Simulation summary

Within r2SCAN+rVV10, a full inhibitor layer of bis(dimethylamino)dimethylsilane (bound by SiMe2(NMe2)2 + H* → SiC4H12N* + C2H7N) on hydroxylated monoclinic ZrO2(-111), with 4.5 bridging OH per nm² (1.33 nm² cell, 2.3 molecules per nm²) (remark: this method missed its lab check on layers' densities and losses) is found to have a mean reaction energy per molecule of -1.62 eV and a reaction energy of putting back the most weakly held molecule of -1.55 eV. the gas-phase reaction PMe2(iBu) → PMe2 + iBu was studied in a collision-limit estimate on CCSD(T)//PBE0-D3(BJ) (remark: not checked against measurements), where its log10 of an upper bound on the high-pressure rate constant in s⁻¹ (200 °C) equals -13.0, its log10 of an upper bound on the high-pressure rate constant in s⁻¹ (300 °C) equals -7.2 and its log10 of an upper bound on the high-pressure rate constant in s⁻¹ (400 °C) equals -3.1. a shorted capacitor of polar (Pca21) Hf0.5Zr0.5O2 (001) between Mo(110) electrodes (8 cation planes thick, ordered alloy, at +1% biaxial strain, bcc Mo strained to fit the film, abrupt single-domain model, polarization counted from cubic fluorite, at the interface that the polarization points toward) was studied in r2SCAN+rVV10 (remark: not checked against measurements; the film reconstructed here), where its areal density of contacts from the film's Hf to the electrode's Mo equals 12.4 per nm², its shortest length of contacts from the film's Hf to the electrode's Mo equals 2.98 Å and its mean length of contacts from the film's Hf to the electrode's Mo equals 3.23 Å. layered hexagonal (held flat) GaN with Gd on 25% of the cation sites (stress-free, one quasi-random Ga36Gd12N48 cell) was studied in HSE06 on r2SCAN+rVV10 geometries (remark: not checked against measurements; 4f levels left out), where its highest filled level relative to the wurtzite phase's (aligned at the anions) equals 0.66 eV and its lowest empty level relative to the wurtzite phase's (aligned at the anions) equals -0.17 eV. Within transition-state theory on optB88-vdW//r2SCAN+rVV10 (no better than guessing on published processes), the initial uptake of bis(tert-butylimido)bis(dimethylamido)molybdenum after the inhibitor bis(dimethylamino)dimethylsilane (100 Pa; a full layer wherever it stays) on pristine Mo(110) compared with an amorphous Si<sub>3</sub>N<sub>4</sub> surface carrying 4.3 NH<sub>2</sub> and 4.3 NH groups per nm² (precursor at 10 Pa) (remark: r2SCAN+rVV10 missed its lab check on sticking probabilities; first steps on ideal surfaces, not a film's selectivity; one patch of a glass that a learned potential made; the slab has a lower form; this approach missed its lab check on selectivity; uptake on Mo(110) is rough) is found to have a log10 of the uptake rate on Mo(110) over that on Si3N4 (150 °C) of -36.2, a log10 of the uptake rate on Mo(110) over that on Si3N4 (250 °C) of -29.5 and a log10 of the uptake rate on Mo(110) over that on Si3N4 (350 °C) of -25.1. Within r²SCAN, a vacancy on the oxygen sublattice in InGaZnO<sub>4</sub> (space group P2/m) (with its cations ordered, on the O site with 1 Ga + 3 In neighbours at a mean 2.15 Å, net spin 0 μB at charge +2 and 1 μB at charge +1, in a metastable form at charge +1) (remark: one charge is never the lowest (negative U); one charge would lose its carrier to a band; such energies were too low in their lab check) is found to have a vertical photoionization energy (electron release from charge +1) of 0.79 eV and a vertical emission energy if radiative (hole capture at charge +1) of 1.00 eV. An oxygen–phosphorus defect pair (O<sub>i</sub>–P<sub>Si</sub>) in β-Si<sub>3</sub>N<sub>4</sub> (in its lowest form at each charge) was studied in HSE06 (remark: the supercell may bias an open shell's anisotropy; not checked against measurements), where its change in formation energy at a hydrostatic volume change of -1.5% (charge 0) equals 48 meV, its change in formation energy at a hydrostatic volume change of +1.5% (charge 0) equals -56 meV, its change in formation energy at +2% biaxial strain in the (001) plane (charge 0) equals -493 meV, its change in formation energy at -1% strain under uniaxial stress along [100] in the most favourable orientation (charge 0) equals 41 meV and its change in formation energy at +1% strain under uniaxial stress along [100] in the most favourable orientation (charge 0) equals -96 meV. A C atom (bonded to 3 H and C; one of 2 alike) of intact adsorbed AlMe2(OiPr) on Ru(0001)-(2×2) with 0.25 ML of O in hcp sites (coverage 0.99 per nm²) was studied in r2SCAN ΔSCF on r2SCAN+rVV10 geometries (remark: not checked against measurements), where its core-level C 1s binding-energy shift (relative to C bonded to 3 H and C in gaseous AlMe2(OiPr), after adding the adsorbate-free surface's work function) equals -0.97 eV, its initial-state part of the C 1s shift (relative to C bonded to 3 H and C in gaseous AlMe2(OiPr), after adding the adsorbate-free surface's work function) equals 0.65 eV and its final-state (screening) part of the C 1s shift (relative to C bonded to 3 H and C in gaseous AlMe2(OiPr), after adding the adsorbate-free surface's work function) equals -1.62 eV.